Q: What does PBE0-D3(BJ)//ωB97X-D3(BJ) give for the gas-phase dissociative ionization e⁻ + Zr(NMe2)2(OH)2 → Zr(NMe2)2(OH) + OH⁺ + 2 e⁻ (remark: not checked against measurements)?
A: The thermodynamic threshold (T = 0 K) is 18.19 eV.

Q: What does HSE06 on r2SCAN+rVV10 geometries give for a heterobilayer with HfS2 on top of polar CuInP2S6 (√3×√3/1×1 supercell, twist angle 30°, polar layer strained to match, its polarization pointing toward HfS2, which is on its Cu side) (remark: not checked against measurements)?
A: The valence band maximum of HfS2 relative to that of the polar layer is -0.464 eV, the HfS2 VBM with respect to the vacuum level below the polar layer is -7.648 eV, the conduction band offset of HfS2 relative to the polar layer is -0.880 eV and the HfS2 conduction band edge position versus the vacuum level outside the polar layer's bottom surface is -5.556 eV.

Task: estimate the ωB97M-V//ωB97X-D3(BJ) result for the gas-phase dissociation ZnMe(iPr)⁺ → Zn(iPr) + CH3⁺ (remark: not checked against measurements).
Answer: energy change on dissociation at 0 K 4.73 eV

Task: estimate the r²SCAN result for an O atom (bonded to 3 In; 2.79 Å from the defect) at an O vacancy holding two H (charge +2; as one H on metal and a hydroxyl; the missing O was bonded to 2 In, 1 Ga and 1 Zn; nearest metals Ga at 1.7 Å, Zn at 2.2 Å, In at 2.3 Å, In at 2.3 Å and In at 3.7 Å) in a-InGaZnO4 (cooling rate 270 K/ps) (remark: such values missed their lab check; a learned potential made the glass).
Answer: ¹⁷O QCC (C_Q) -4.07 MHz and η (EFG) 0.89

Task: estimate the r²SCAN result for a H–Si defect pair (H_i–Si_In) in c-indium(III) oxide (charge +2, C1 symmetry, local vibrational mode: the highest of 7, mainly a stretch of O-H) (remark: rough, as the stretch pulls hard on its neighbours).
Answer: change in harmonic wavenumber upon deuteration at the defect's H site -922.8 cm⁻¹, ν(H)/ν(D) (harmonic, H → D at the defect) 1.375 and harmonic isotopic shift on replacing ¹⁶O with ¹⁸O at a site 0.98 Å from the defect's H -10.7 cm⁻¹

Task: estimate the ωB97M-V//ωB97X-D3(BJ) result for the dissociation of gaseous AlH2(CF3)⁻ into AlH2⁻ and CF3 (remark: not checked against measurements).
Answer: energy change on dissociation at 0 K 3.33 eV

Q: What does r2SCAN+rVV10 give for AlN in the flat-layer P6_3/mmc-type hexagonal structure (planarity imposed), 16.7% of cation sites occupied by Sc (wz (0001) in-plane lattice, ε_∥ = +1%, 1 SQS, Al40Sc8N48)?
A: The Q_Bader(Al), mean is 2.52 e, the Q_Bader(Sc), mean is 1.86 e and the Q_Bader(N), mean is -2.41 e.

Task: estimate the RPBE//r2SCAN+rVV10 result for the reaction O-H* + GaEt3 → O-GaEt2* + C2H6 (first ligand exchange) on hydroxylated rutile SnO2(110) (4.7 terminal OH nm⁻², 4.7 bridging OH nm⁻²) (A = 1.29 nm² per surface cell) (remark: r2SCAN+rVV10 missed its lab check on barriers; other bonds change too; sensitive to the slab's thickness).
Answer: E_a from the adsorbed state 0.73 eV, apparent barrier referenced to separated reactants 1.14 eV, reverse reaction barrier relative to the adsorbed product state 2.10 eV and overall activation energy, largest rise from any state to a later one, with desorption included 1.14 eV

Q: What does optB88-vdW//rev-vdW-DF2 give for the reaction AlH3(N(CH3)3)* → AlH2(N(CH3)3)* + H* on Al-terminated θ-CuAl2(001) precovered with 15.7 Al per nm² (in-plane cell area 1.46 nm²) (remark: the same calculation in rev-vdW-DF2 missed its lab check on clean surfaces' barriers)?
A: The activation barrier relative to the adsorbed reactant is 0.22 eV, the transition-state level on the energy profile, with the gas-phase reactant as zero is -0.90 eV and the ΔΔE_TS (covered − clean, each vs. gas phase) is 0.14 eV.

Q: What does ωB97X-D3(BJ) give for MoO2Br2 + H2O → MoO(OH)2Br2 (addition, gas phase)?
A: The entropy of reaction at 298 K and 1 bar is -149.1 J/(mol K) and the ZPE correction to ΔH_rxn is 8.2 kJ/mol.

Task: estimate the rev-vdW-DF2 result for WO(CH3)F3 on W(110) (remark: some starts fell apart, so it may be short-lived).
Answer: net atoms-in-molecules (AIM) charge of the adsorbate -1.77 e, work function change upon adsorption at one adsorbate per 1.14 nm² -0.02 eV and highest harmonic wavenumber of the adsorbate 3040 cm⁻¹

Q: What does harmonic transition-state theory on RPBE//rev-vdW-DF2 give for the reaction CH3C(O)CHCCH2* → CH3C(CH)O* + CH2C* on Si-terminated NiSi2(111)?
A: The log10 of the rate constant of the forward reaction in s⁻¹ at 200 °C is -1.0, the log10 of the rate constant of the forward reaction in s⁻¹ at 300 °C is 1.5, the log10 of the rate constant of the forward reaction in s⁻¹ at 400 °C is 3.3, the common logarithm of the rate constant of the back reaction in s⁻¹ per site, at 300 °C and unit coverages is 5.0 and the log10 of the reaction probability per incident gas molecule at 300 °C is -5.8.